DFT results

ordered Hf₀.₅Zr₀.₅O₂ (Pc, no. 7), Ta substitutional on Hf complexed with H at an interstitial site, defect with net charge -2 in the polar orthorhombic polymorph, (001) planes occupied alternately by hafnium and zirconium by r2SCAN meta-GGA → Bader charge of O (mean over 2 atoms 1.9 Å from the defect's centre) -1.29 e, Bader charge of O (one atom 2.0 Å from the defect's centre) -1.30 e, Bader charge of Hf (one atom 2.6 Å from the defect's centre) 2.57 e, Bader charge of Zr (one atom 2.7 Å from the defect's centre) 2.61 e, Bader charge of O (mean over 2 atoms 2.8 Å from the defect's centre) -1.33 e, Bader charge of Zr (one atom 2.9 Å from the defect's centre) 2.43 e
CH₃C(O)OOH + GeH(GeH₃)(SiH₃)₂ reaction yielding CH₃COOH + Ge(OH)(GeH₃)(SiH₃)₂ in water, 1 M in pure H2O, no dissociation, no explicit solvent waters by ωB97M-V/C-PCM//B3LYP-D4 (remark: checked against only a few measurements) → Gibbs energy of reaction at 25 °C -338.3 kJ/mol